Computed values

Crystal & Symmetry & Case & Theory & Remark & Result & measured \\
\hline
PdCo$_2$(10-10) slab & P6$_3$/mmc & film 3.6 angstroms in thickness & MEAM (force field) & - & surface energy 2.24 J/m2 & - \\
MoFeAl(100) slab & I4mm & film 4.2 angstroms in thickness & MACE-MPA-0 (machine-learned potential) & - & surface energy 2.48 J/m2 & - \\
monoclinic ZrO2 & P21/c & Hf substituting for Zr, 1 in 8 & SevenNet-l3i5 (machine-learned potential) & - & substitution energy -0.60 eV & - \\
δ-AuSn & - & neutral missing gold atom (v$_{\mathrm{Au}}$), 32 atoms per supercell & TPSS & doubtful & density of states within about 0.4 eV of the Fermi level 0.332 states/eV per atom & - \\
Mg$_2$AsI(11-20) slab & P3m1 & film 8.2 angstroms in thickness & DFT (LDA) & - & ionization energy 5.10 eV & - \\
PdTeSe(010) slab & C2/m & film 7.9 angstroms in thickness & RPBE & doubtful: it includes the strain energy of another functional's geometry & surface energy 0.47 J/m2 & - \\
hexagonal La$_2$O$_2$S & - & - & DFT (PBE) & - & lattice constant a 4.069 Å; lattice constant c 6.970 Å & a = 4.062, c = 6.943 Å (hexagonal) \\
CsCl-type RuSi & - & substitutional arsenic impurity at the silicon site (As$_{\mathrm{Si}}$), 1 of 16 replaced & DFT (PBEsol) & - & substitution energy 1.62 eV & - \\
CoNi$_2$ & - & slab model of the (0001) surface, approximately 12 Å thick, {111} in cubic notation & DFT (r2SCAN) & - & work function 4.72 eV & - \\
GaB$_5$As$_6$ & Cm & substitutional selenium impurity at the arsenic site (Se$_{\mathrm{As}}$) (site 5 of 6), 1 of 18 replaced & DFT (PBEsol) & doubtful: it includes the strain energy of another functional's geometry & substitution energy 1.52 eV & - \\
Al$_2$PSb(11-20) slab & R3m & film 8.2 angstroms in thickness & WC & - & electron affinity 4.40 eV & - \\
Cd$_2$TeSe & P-4m2 & - & DFT (PBEsol) & - & volume 31.1 Å³/atom & - \\
HfPd$_2$ & I4/mmm & +2.4% biaxial strain in the (001) plane & revPBE & - & density of states within about 0.4 eV of the Fermi level 0.537 states/eV per atom & - \\
W$_3$MoSe$_8$ & P-6m2 & neutral antisite selenium on the tungsten sublattice (Se$_{\mathrm{W}}$) (site 1 of 2), 36 atoms per supercell & PBE+D3(BJ) & - & mean outward shift of the defect site's first shell of neighbours 0.127 Å; largest shift of a host atom 0.179 Å & - \\
Ag$_6$InSn & Pmm2 & substitutional mercury impurity at the indium site (Hg$_{\mathrm{In}}$), 1 of 4 replaced & DFT (PBE) & - & density of states within about 0.4 eV of the Fermi level 0.312 states/eV per atom & - \\
LiNbO3-type MgSiO$_3$ & - & - & DFT (PBEsol) & doubtful: it includes the strain energy of another functional's geometry & energy of formation -2.62 eV/atom & MgSiO3 (enstatite (orthorhombic), Pbca): formation enthalpy = -1545.6 kJ/mol (298.15 K) \\